First-principles data

CuAu-I-type GaSb₀.₅As₀.₅ / DFT-r2SCAN (remark: doubtful: it includes the strain energy of another functional's geometry) / mixing enthalpy with respect to F4̄3m GaSb and F4̄3m GaAs 36.14 meV/atom
ordered GaSb₀.₂₅As₀.₇₅ (P4̄3m) / SCAN (remark: doubtful: it includes the strain energy of another functional's geometry) / mixing enthalpy with respect to F4̄3m GaSb and F4̄3m GaAs 26.25 meV/atom